First-principles data

- amorphous HfO2 with 10.0 HCl nm⁻² adsorbed on the clean surface, reaction HCl(g) → HCl(surface, split or whole), 1.20 nm² surface cell: RPBE//r²SCAN+rVV10 (remark: not checked against measurements; a rebuilt layer, which a real surface needn't reach; one patch of a glass that a learned potential made) average ΔE of reaction over the coverage range from zero to the present coverage -0.49 eV, average reaction energy from 7.5 per nm² to this coverage 0.08 eV
- Br/Si(100), coverage 13.5 Br nm⁻², adsorbed on the clean p(2×2) buckled-dimer reconstruction, reaction Br(g) → Br(surface), 1.18 nm² surface cell: r²SCAN+rVV10 (remark: this method missed its lab check on metals; a rebuilt layer, which a real surface needn't reach) average ΔE of reaction over the coverage range from zero to the present coverage -2.93 eV
- aluminum (100) surface, bare before adsorption, with 0.8 × 10¹⁴ Cl atoms/cm² adsorbed, reaction 1/2 Cl2(g) → Cl(surface), 1.27 nm² surface cell: rev-vdW-DF2//r²SCAN+rVV10 (remark: r2SCAN+rVV10 missed its lab check) average ΔE of reaction over the coverage range from zero to the present coverage -2.07 eV